Calculated properties

## Si-terminated MoSi₂(10-11) slab (hexagonal bulk structure) with SiBr₃ adsorbed
RPBE//rev-vdW-DF2 results
remark: the same calculation in rev-vdW-DF2 missed its lab check; the surface itself rearranges
ΔE_form with HBr, SiH₄ and H₂ gases as the energy reference: -1.76 eV

## W native oxide, modeled as a-WO₃ with 4.1 OH/nm², reaction BuSH → SBu* + H* (by S-H scission; BuSH = butanethiol), 1.46 nm² supercell
optB88-vdW//r2SCAN+rVV10 results
remark: r2SCAN+rVV10 missed its lab check on barriers; one patch of a glass that a learned potential made
transition-state energy relative to the adsorbed state: 1.23 eV
ΔE‡ relative to the separated reactants: 0.21 eV

## In-Ga-Zn oxide (amorphous, 5:1:6 metal atomic ratio), Zn atom (bonded to 4 O; 2.41 Å from the defect) at an O vacancy holding one H (charge +1; as H on metal; the missing O was bonded to 2 In and 2 Zn; nearest metals Zn at 1.9 Å, In at 2.0 Å, In at 2.2 Å, Zn at 2.4 Å and Zn at 3.0 Å)
LAK on r2SCAN geometries results
remark: such values missed their lab check; a learned potential made the glass
C_Q (e²qQ/h) of ⁶⁷Zn: 45.4 MHz

## β-Si₃N₄, Hf dopant on a Si site
DD-RSH-CAM results
remark: spin-orbit coupling matters here, and is left out; less sure for a partly filled d or f shell
(0/-) level relative to the valence band maximum: 5.42 eV
(0/-) level's depth below the conduction band minimum: 1.46 eV
(-/2-) level relative to the valence band maximum: 5.76 eV
(-/2-) level's depth below the conduction band minimum: 1.13 eV

## gas-phase reaction Rh(C2H4)2Cp → Rh(C2H4)2 + Cp
RPBE//PBE0-D3(BJ) results
remark: not checked against measurements
ΔH_rxn at 298 K: 262.9 kJ mol⁻¹

## Si-N cleavage reaction in the SiN_x wet etch by aqueous HF (model cluster Si(NH₂)₂F-NHSiH₃), 1 further explicit water, etchant at 1 mol/L, associative path
ωB97M-V/C-PCM//B3LYP-D4 results
remark: this method missed its lab check
ΔG_PC relative to isolated reactants (T = 25 °C): -79.1 kJ mol⁻¹

## W on the Ti site at the (131) twin boundary in C54 TiSi₂, solute coverage of one atom per 0.73 nm², a < b < c setting
PBEsol results
remark: not checked against measurements
effect of solute on work of separation, per solute atom, Rice-Wang (positive = cohesion-enhancing, negative = embrittling), ground-state solute site on either fracture surface: -0.08 eV

## Gd-substituted polar orthorhombic Hf₀.₅Zr₀.₅O₂ with Gd on 18.8% of cation sites and 4.69% of the O sites vacant to compensate it, no applied stress, random alloy modelled by one Hf₁₃Zr₁₃Gd₆O₆₁ SQS, single-domain, axis convention: 1 the longest axis, 3 parallel to P on the fluorite-referenced branch
PBEsol results
remark: not checked against measurements; the polar phase is strongly distorted; a more distorted form of the stress-free polar phase is lower
elastic stiffness C44: 55 GPa
elastic stiffness C55: 63 GPa
elastic stiffness C66: 76 GPa

## the gas-phase reaction TiCl3(NSi2H6) → TiCl3 + NSi2H6, NSi2H6: disilylamido
r2SCAN-D4//PBE0-D3(BJ) results
remark: not checked against measurements
enthalpy of bond dissociation at 298 K: 370.4 kJ mol⁻¹

## otherwise H-covered Si(110), band of the Si-H stretch of SiH bonded to Ge (one mode per cell) at the reacting site after the step SiH2Cl* → SiH* + HCl(g) (at two bonded surface atoms (Ge-SiH2Cl and Ge-H)), 1.3 nm² cell
PBEsol results
remark: the product may have lower forms
average length of the stretching bonds: 1.544 angstrom

## substitutional P on one Si site 3.1 Å below the Si-terminated PtSi(011) surface, lattice parameters b < a < c
rev-vdW-DF2 results
P height above the topmost atoms of the clean surface: -3.06 angstrom
P off-centering distance: 0.01 angstrom
minimum P–Pt interatomic distance: 2.37 angstrom
q_Bader(P): 0.22 e
largest atomic displacement in the host lattice: 0.04 angstrom

## decomposition step of surface-bound cyclic C(CCH)CHCHCHCH to cyclic C(CCH)CCHCHCH plus adsorbed H on Al/Co-terminated CoAl(110)
rev-vdW-DF2 results
remark: not checked against measurements
reaction energy at infinite separation of the adsorbed species: 0.04 eV

## amorphous In-Ga-Zn oxide (In:Ga:Zn = 3:1:1), In atom (bonded to 5 O; 3.50 Å from the defect) at an O vacancy holding two H (charge 0; as two H on metals; the missing O was bonded to 1 In and 3 Zn; nearest metals Zn at 1.9 Å, Zn at 2.1 Å, In at 2.1 Å, Zn at 2.8 Å and Zn at 3.3 Å)
HSE06 on r2SCAN geometries results
remark: such values missed their lab check, which had only other elements; a learned potential made the glass; the sign means little, as η is near 1
¹¹⁵In NQCC (C_Q): 292 MHz

## the transition state in the aqueous oxidation of the Si-Si bond of SiH3-SiH3 (a cluster model of silicon) by H2O2 with HCl, 3 further explicit waters, etchant at 1 mol/L, its parts already together, one-step oxidation; at this point: 2 Si-O bonds form, Si-Si breaks, O-O breaks and H transfer
ωB97M-V/SMD//B3LYP-D4 results
Wiberg bond index (WBI) for the Si-Si bond to the departing group: 0.77
IAO-derived charge of the silicon center: 0.43 e
IAO-derived partial atomic charge on the Si being displaced: 0.54 e
WBI of the forming Si–O bond: 0.16

## the gas-phase dissociative ionization e⁻ + TaCl5(CO) → TaCl5 + CO⁺ + 2 e⁻
ωB97M-V//ωB97X-D3(BJ) results
remark: not checked against measurements
thermochemical onset at 0 K: 14.59 eV

## the second transition state in the aqueous cleavage of the Si-H bond of Si(SiH3)(CH3)(OH)-H (a cluster model of silicon with carbon) by F⁻, 3 further explicit waters, etchant at 1 mol/L, associative path; at this point: Si-H breaks
ωB97M-V/SMD//B3LYP-D4 results
Si-H WBO (bond to leaving group): 0.08
IAO-derived charge of the silicon center: 1.45 e
IAO-derived partial atomic charge on the H being displaced: -0.51 e